triclinic VTe₇S₈O₃₂ (No. 1) / r²SCAN / formation enthalpy -1.14 eV per atom
Sr2P2Se6 (P21/c) / r2SCAN+rVV10 / formation enthalpy -1.14 eV per atom
trigonal Bi₂Mg₄O₉ (No. 165) / r2SCANh / formation enthalpy -2.02 eV per atom
orthorhombic Ni₅Pd (No. 65) / r²SCAN / formation enthalpy 0.03 eV per atom
beta-Ti₃Au / r²SCAN / formation enthalpy -0.38 eV per atom
Ca3Ni4Cr(SO4)8 (P-1) / r2SCAN+U / formation enthalpy -1.89 eV per atom
cubic Ti₃AuO (No. 221) / r²SCAN / formation enthalpy -1.42 eV per atom
rhombohedral SrPb₃S₄ (No. 166) / HSE06+D3 / formation enthalpy -1.06 eV per atom
Y3Al4 (Immm) / PBEsol / formation enthalpy -0.46 eV per atom
sillenite Bi₁₂SiO₂₀ / r²SCAN / formation enthalpy -1.47 eV per atom
orthorhombic Ag₃PS₄ (No. 31) / r²SCAN / formation enthalpy -0.27 eV per atom
delafossite AgAlO2 (R-3m) / r²SCAN / formation enthalpy -2.18 eV per atom
tetragonal Mg₂TiO₄ (No. 139) / r²SCAN / formation enthalpy -2.75 eV per atom; vs observed: Mg2TiO4 (Fd-3m): formation enthalpy -2164 kJ/mol (298 K)
hexagonal HfTi₃ (No. 194) / PBEsol / formation enthalpy 0.03 eV per atom
orthorhombic SrB₂O₄ (No. 60) / r²SCAN / formation enthalpy -2.92 eV per atom
CsHg2Bi (Pnma) / r²SCAN / formation enthalpy -0.29 eV per atom
monoclinic InRuO₄ (No. 13) / r²SCAN / formation enthalpy -1.37 eV per atom
calcite-type TiBO3 (R-3c) / r2SCAN+rVV10 / formation enthalpy -2.91 eV per atom
cubic MgCd₇Te₈ (No. 216) / r2SCAN+rVV10 / formation enthalpy -0.58 eV per atom
orthorhombic Eu₂Si (No. 62) / HSEsol / formation enthalpy -0.48 eV per atom
cubic La₆CoSn₂ (No. 225) / r²SCAN / formation enthalpy -0.52 eV per atom
orthorhombic La₃AlGe (No. 26) / r²SCAN / formation enthalpy -0.60 eV per atom
orthorhombic Sr₄SnO₆ (No. 64) / r²SCAN / formation enthalpy -2.72 eV per atom
trigonal Cu₁₂(NO₄)(PO₄)₃ (No. 156) / r2SCANh / formation enthalpy -1.00 eV per atom
monoclinic Hg₇Cd₅ (No. 12) / r²SCAN / formation enthalpy 0.01 eV per atom
tetragonal Sr₄CaO₅ (No. 87) / r²SCAN / formation enthalpy -3.01 eV per atom
orthorhombic Ti₃PtC (No. 74) / r²SCAN / formation enthalpy -0.94 eV per atom
CaZn12 (I4/mmm), no spin / r²SCAN / formation enthalpy -0.15 eV per atom
monoclinic Ca₄Hf₄O₁₁ (No. 6) / r²SCAN / formation enthalpy -3.47 eV per atom
tetragonal Si₂Te (No. 139) / r²SCAN / formation enthalpy 0.07 eV per atom
tetragonal AgIn₂SbTe₂ (No. 119) / r²SCAN / formation enthalpy -0.32 eV per atom
monoclinic Y₂RhSi₂ (No. 12) / r2SCAN+rVV10 / formation enthalpy -1.05 eV per atom